When NbMoIr₂Co₄ in Amm2 is calculated with PBEsol, the energy of formation is -0.26 eV/atom.